Simulation summary

* the reaction MoOBr3* → MoOBr2* + Br* on Si-terminated Mo5Si3(110): optB88-vdW//rev-vdW-DF2 (remark: the same calculation in rev-vdW-DF2 missed its lab check; the barrier may be too low, as DFT didn't follow the whole path) intrinsic activation energy of the surface step, from the adsorbed reactant 0.24 eV
* Ni3Si in Pm-3m, one He atom captured by the Ni monovacancy: r2SCAN+rVV10 on rescaled r2SCAN geometries (remark: not checked against measurements) common logarithm of the vacancy content per matrix atom that puts half of the He in He–vacancy complexes at 100 °C -40.7, common logarithm of the vacancy content per matrix atom that puts half of the He in He–vacancy complexes at 400 °C -22.5, common logarithm of the vacancy content per matrix atom that puts half of the He in He–vacancy complexes at 800 °C -14.0
* CH3CH2I* → CH3CHI* + H* on Ir(111) precovered with 7.8 Cl/nm², slab area 1.03 × 10⁻¹⁴ cm² per cell: RPBE//rev-vdW-DF2 (remark: not checked against measurements; the search may have missed a lower arrangement of the layer) reaction energy E_rxn, non-interacting separate adsorbates 1.32 eV
* amorphous SiO2 with 4.1 × 10¹⁴ F atoms/cm², etch step (*O)2SiF2 + HCl(g) → (*O)SiClF2 + *OH (HCl breaking the Si-O back bond; once the site has reacted with 1 HF), cleavage of the 1.60 Å bond of the Si initially coordinated by F at 1.56 and 1.57 Å and O at 1.60 and 1.60 Å, cell area 1.45 nm²: r2SCAN+rVV10 (remark: one patch of a glass that a learned potential made; one site of one small amorphous model; the surface is metastable, as it has a lower form) ZPE correction to Ea (adsorbed state → TS) 0.02 eV, ΔZPE (separated reactants → TS) 0.05 eV, zero-point energy term in the adsorption energy of the pre-reaction complex 0.03 eV, zero-point term in the energy of reaction, referenced to the separated reactants 0.11 eV
* GaN(0001), with NH2 on three in four of the top Ga atoms and NH3 on the rest, after adsorbing 7.6 HF per nm², 1.05 nm² cell: rev-vdW-DF2//r2SCAN+rVV10 (remark: the polar slab has an unscreened field) vacuum level offset between the modified and unmodified surfaces (modified minus unmodified), referenced to the bulk-like region of the slab 0.55 eV
* β-N4Si3, carbon–silicon defect pair (C(N)–Si(N)), charge -1, spin 1/2, on the N site with 3 Si at a mean 1.73 Å and the N site with 3 Si at a mean 1.73 Å, about C1 symmetry, nucleus: Si with 1 C at 1.95 Å and 3 Si at 2.11 to 2.19 Å, part of the defect, 2.11 Å from the atom with the most spin: HSE (remark: this charge is never the stable one; the isotropic part lacks core polarization) ²⁹Si isotropic hyperfine coupling constant -46.8 MHz, b(²⁹Si) (A∥ = a + 2b) -8.82 MHz
* supported Mo_3 cluster on θ-TaN(0001) terminated by a complete NH layer at the next N positions: GGA-PBEsol (remark: an idealized termination; the same calculation in r2SCAN+rVV10 missed its lab check; reactions weren't searched for, so a lower one may exist) energy of the surface-bond-breaking configuration relative to the lowest-energy intact configuration -2.47 eV
* monoclinic HfO2 in P2_1/c, cobalt at the hafnium position (Co(Hf)), defect charge -2, spin moment 3 μB, concentration 1·10²⁰ cm⁻³, neglecting scattering by free electrons and holes: HSE06 (partly with r2SCAN force constants) + T-matrix and Boltzmann transport (remark: the same calculation in r2SCAN missed its lab check on dopants that give free carriers; the defect's scattering is probably a little low; leaves out scattering by the defect's spin or reorientation; the host's anharmonic force constants fit less well than usual) average inverse relaxation time for phonon-defect scattering at 1.5 THz 4.0 ns⁻¹, average inverse relaxation time for phonon-defect scattering at 2 THz 14 ns⁻¹, average inverse relaxation time for phonon-defect scattering at 3 THz 46 ns⁻¹, average inverse relaxation time for phonon-defect scattering at 4 THz 54 ns⁻¹, average inverse relaxation time for phonon-defect scattering at 6 THz 49 ns⁻¹, average inverse relaxation time for phonon-defect scattering at 8 THz 78 ns⁻¹
* reactant complex of the gas-phase ligand exchange TaH3Cp2 + Al(CH3)3 → TaH3(CH3)Cp + Al(CH3)2Cp, in the singlet electronic state: ωB97X-D3(BJ) S − ΣS(free reactants) at 298 K, 1 bar -176.1 J/(mol K), r(Ta–Al) for the extra bond linking the two reactants 3.44 Å, order of the additional tantalum-aluminum bond between the two reacting species from Mayer analysis 0.20, r(H–Al) for the extra bond linking the two reactants 1.79 Å, order of the additional hydrogen-aluminum bond between the two reacting species from Mayer analysis 0.24, net Hirshfeld charge on the first reactant moiety 0.30 e
* 4H-CSi in P6_3mc, tantalum at the carbon position (Ta(C)), polytype 4H, C k-site, charge state +2, 1 unpaired e⁻, Ta relaxed off-site, carrier scattering excluded, direction-averaged: r2SCAN + T-matrix and Boltzmann transport (remark: this method missed its lab check on dopants that give free carriers; the defect's scattering is probably a little low; leaves out scattering by the defect's spin or reorientation) κph (T = 300 K, n_def = 1 × 10¹⁷ cm⁻³) 423 W/(m·K), lattice thermal conductivity (LTC) with 1 × 10^18 defects/cm^3 at room temperature 382 W/(m·K), phonon thermal conductivity at room temperature and a defect density of 1 × 10¹⁹ cm⁻³ 248 W/(m·K), phononic thermal conductivity at room temperature with 1 × 10²⁰ defects per cubic centimeter 93.8 W/(m·K)
* perovskite (SrHfO3)_8 cell with Zn occupying 1 and Ta occupying 2 of the Hf positions, most stable configuration found, fully relaxed, P-1 symmetry, pseudocubic a ≤ b ≤ c: GGA-PBEsol (remark: the same calculation in r2SCAN+rVV10 missed its lab check) frequency of the soft mode polarized along a 198 cm^-1, soft-mode frequency along the b axis 129 cm^-1, soft TO mode frequency for E ∥ c 156 cm^-1, relative weight of the soft mode in the phonon part of the permittivity (E ∥ a) 0.13, Δε_soft/ε_ion along b 0.12, fraction of the c-axis ionic permittivity due to the soft mode 0.12
* F_i in a-In-Ga-O (In:Ga = 1:1), site where it relaxes to a fluoride ion in the -1 charge state, d(F–In) = 2.18, 2.23, 2.28 Å, EF = EC, μ_F = ½E(F2): DD-PBE0 (remark: a learned potential made the glass; not checked against measurements; one site in one model) E^f (q = -1) -3.20 eV
* intermediate of the gas-phase protolysis Pt(CH3)2CpCl + HCl → Pt(CH3)CpCl2 + CH4, singlet PES, new H–C bond alongside the initial Pt–C bond, without any other reacting bonds: PW6B95-D3(BJ)//ωB97X-D3(BJ) (remark: not checked against measurements) ΔH(298 K) relative to separated reactants 130.0 kJ/mol
* substitutional Na on the Ti site in amorphous Ti38B25N37, unweighted average over sites: r²SCAN (remark: not checked against measurements; a learned potential made the glass; some hops don't start from their lowest state; only 1 site gave a value; sites were chosen for an easy hop of the host's atom) vacancy binding energy, Eb, with a neighbouring Ti vacancy (positive if attractive) 0.08 eV, Em into a neighbouring V_Ti 0.14 eV, vacancy-assisted diffusion activation energy measured from the Ti self-diffusion value (difference of migration barriers, less the binding to the vacancy) -1.52 eV
* 2-atom Al cluster on TiN(111) capped by 1 ML F occupying the N sites of the following layer, best structure from the search, no reaction with the substrate: r2SCAN+rVV10 (remark: this method missed its lab check; rests on an intact structure that is metastable against reacting with the surface; an idealized termination) formation energy per metal atom (reference: bulk metal) 2.57 eV, binding energy per atom relative to free atoms (positive = bound) 1.17 eV
* amorphous Ga-Zn oxide (Ga:Zn = 5:1), O atom (bonded to 3 Ga; 3.92 Å from the defect) at an O vacancy holding one H (charge -1; as H on metal; the missing O was bonded to 3 Ga and 1 Zn; nearest metals Ga at 1.6 Å, Ga at 1.7 Å, Ga at 2.3 Å, Zn at 2.6 Å and Ga at 3.4 Å): HSE06 on r2SCAN geometries (remark: such values missed their lab check; a learned potential made the glass; metals trap two of the electrons) ¹⁷O NMR quadrupolar coupling parameter C_Q 5.17 MHz
* shorted FeCAP made of (001)-oriented Pca21 ZrO2 and Mo(110) electrodes, 8 cation planes thick, bcc Mo strained to fit the film, abrupt single-domain model, polarization counted from cubic fluorite, with 1/2 O removed and 1/2 F added for each outermost cation at its top interface, polarized away from the top interface: PBEsol on r2SCAN+rVV10 geometries (remark: not checked against measurements) top-contact Schottky barrier for electrons minus that of the stoichiometric contact -0.01 eV
* interstitial oxygen close to the interface of o-Hf0.5Zr0.5O2(100) with amorphous SiO2, 0.2 Å into the orthorhombic Hf0.5Zr0.5O2 from interface 1, bonded to 1 Hf + 2 Zr at charge +1, bonded to 1 Hf + 2 Zr at charge -2: TASK (remark: one site in one model; the defect moves or rebonds away from this site; the same calculation in HSE06 missed its lab check) CTL (+1/0) relative to the o-Hf0.5Zr0.5O2 VBM 1.30 eV, CTL (0/-2) relative to the o-Hf0.5Zr0.5O2 VBM 1.04 eV
* hydroxylated α-Al2O3(1-102), with 4.1 terminal OH and 4.1 bridging OH per nm², band of the O-H stretch of hydrogen-bonded OH bonded to three Al (3 modes per cell) at the reacting site before the step O-H* + SiMe3(NMe2) → O-SiMe3* + HNMe2, 1.2 nm² cell: rev-vdW-DF2 (remark: such values missed their lab check in r2SCAN+rVV10) harmonic band position averaged over modes with intensities as weights 2674 cm^-1
* S substituting for Ni at the coincidence interface of Si-terminated NiSi2(111) with O-terminated α-quartz SiO2(0001), one solute atom per 0.88 nm², with SiO2 strained 2.4% and 2.4% to fit a 7:4 surface-cell match at 19.1° rotation: RPBE (remark: the same calculation in r2SCAN missed its lab check; an idealized interface, with no sites tried inside the SiO2; the partner has distorted; may depend strongly on the coverage; the conductor would break within itself first; the bare oxygen-rich face may have a lower form) Rice-Wang strengthening energy per solute atom (positive = strengthening, negative = embrittling), solute remaining on the NiSi2 surface -0.90 eV
* the third transition state in the aqueous cleavage of the Si-Ge bond of Si(GeH3)(SiH3)(OH)-GeH3 (a cluster model of SiGe) by HF, 3 further explicit waters, etchant at 1 mol/L, associative path; at this point: 2 H transfers: ωB97M-V/SMD//B3LYP-D4 IAO net charge q(Si) of the central atom 1.14 e, IAO charge on the leaving Ge -0.13 e
* HCl-induced Hf–N bond rupture in the oxidized hafnium nitride surface model Hf(OH)3-NH2 under aqueous conditions, pathway with the new ligand coordinating to the metal first, 3 additional explicit waters, preformed etchant complex at 1 mol/L: LC-ωPBE-D3(BJ)/SMD//B3LYP-D4 (remark: this method missed its lab check; includes the metal's uptake of water; the metal may hold too few waters) complexation free energy at 25 °C (reactant complex minus separated reactants) -162.3 kJ/mol, first transition-state free energy referenced to the reactants at infinite separation (hafnium–chlorine bond formation, 25 °C) -118.1 kJ/mol, free energy at 25 °C of the intermediate with the bond unbroken and a new non-aqua ligand on the metal centre, relative to the isolated reactants -160.1 kJ/mol, ΔG‡ of the second TS (Hf–N scission with H transfer, 25 °C) measured from the separated reactants -98.7 kJ/mol, free energy of the product complex with respect to the isolated reactants at 25 °C -157.1 kJ/mol
* bare AlN (10-10) surface, reaction AlCl3(g) → AlCl2* + Cl* (dissociative adsorption; AlCl2 goes to the N atom and Cl to the Al atom) at two top atoms that face each other across a trough (bare Al and bare N), simulation box cross-sectional area: 1.23 nm2: HSE06-D3(BJ)//r2SCAN+rVV10 (remark: r2SCAN+rVV10 missed its lab check on barriers) ΔE‡ relative to the adsorbed reactants 0.22 eV, energy of the transition state with respect to the infinitely separated reactants -4.40 eV, backward energy barrier 0.02 eV
* Si dangling bond with back-bonds to two Si and one Ge near the interface between SiO2 and Si0.75Ge0.25(110) pseudomorphic to Si, 0.8 Å into the Si0.75Ge0.25 from interface 2, total charge +1, reaction: Si-H + H on an anion → bare Si + H2: HISS (remark: one path at one site in one model; the H2 is bound to the site; the reactants have a lower arrangement; the same calculation in HSE06 missed its lab check) Ea,fwd 0.65 eV, energy of reaction (final minus initial state) 0.38 eV
* an Al vacancy near the interface of Al2O3 on Al0.25Ga0.75N(0001), 0.8 Å into the Al0.25Ga0.75N from interface 1, the Ga face, (0001), of Al0.25Ga0.75N against Al2O3, at a site bonded to 3 N + 1 O: HSE (remark: one site in one model; the defect moves or rebonds away from this site; includes a wider rearrangement of the stack; not converged with the cell's size; this method missed its lab check) spacing of the (q/q−1) and (q+1/q) charge transition levels, U_eff = ε(q/q−1) − ε(q+1/q), at q = +3 1.18 eV, spacing of the (q/q−1) and (q+1/q) charge transition levels, U_eff = ε(q/q−1) − ε(q+1/q), at q = +2 0.26 eV
* bare Co(0001), ordered monolayer of the carboxylic acid C13H10O2 (R-COOH → RCOO* + ½ H2, R = biphenyl-4-yl), 4.76 molecules per nm², 2 per cell: optB88-vdW on rev-vdW-DF2 geometries (remark: this kind of calculation missed its lab check; such changes were mostly too negative; noisy by about 0.05 eV) WF shift vs. uncoated substrate -1.78 eV
* GaSb, vanadium at the gallium position, M_tot = 2 μ_B at q = 0, M_tot = 3 μ_B at q = -1: DD-r2SCAN (remark: such barriers missed their lab check, and real ones can be far lower) Eb,n (classical, CC diagram, q = 0 before capture) 0.00 eV, Marcus barrier for electron capture in charge state 0 0.00 eV, classical hole capture barrier at charge -1 from the configuration coordinate diagram 0.47 eV, Marcus barrier for valence-band hole capture by the -1 charge state 0.39 eV
* AlIr in Pm-3m, ruthenium diffusion via vacancies, initial configuration Ru on Al site plus V(Al), ground-state pair has Ru shifted to the Ir site: RPBE on r2SCAN geometries (remark: not checked against measurements; the host rearranges differently round the pair and the lone vacancy) solute–vacancy binding energy (positive = attractive) 0.06 eV
* HfF4(100) with one added HfF4 unit, reaction Hf* + 4 F* + 4 HCOOH(g) → Hf(HCOO)4(g) + 4 HF(g) at the added Hf atom (originally bonded to 6 F), 1.52 nm² cell: RPBE//r2SCAN+rVV10 (remark: r2SCAN+rVV10 missed its lab check on which materials etch) ΔE_overall per atom removed 1.59 eV
* substitutional Cu at a site 4.5 Å below the Ti(0001) surface: rev-vdW-DF2 (remark: this method missed its lab check on pure metals; magnetic, but relaxed without spin) Cu_Ti defect formation energy with chemical potentials from solid Cu and solid Ti 0.02 eV
* slab model of the tetragonal Hf0.5Zr0.5O2 (101) surface (P42/nmc, free-standing, 6 cation layers), indexed on a 3.6 × 3.6 × 5.2 Å cell, Hf and Zr in alternate planes, 1×2 cell, bare, doped with 2 Y for Hf and 1 O vacancy per 90 Å² cell, dopants in the second cation layer at the face with the lower vacuum level before doping: one-shot HSE06 on r2SCAN+rVV10 orbitals and geometries (remark: the same calculation in r2SCAN+rVV10 missed its lab check) segregation energy relative to the middle of the film (negative = favorable) -0.498 eV per Y
* substoichiometric polar Pca2_1 Hf0.5Zr0.5O2 with uncompensated oxygen vacancies occupying 1.56% of the O sublattice, (111) film, 0% biaxial strain, one Hf16Zr16O63 SQS, lowest-barrier unconstrained switching path found, 32 f.u.: HSE06 on r2SCAN+rVV10 geometries theoretical energy gap (at the transition state) 2.30 eV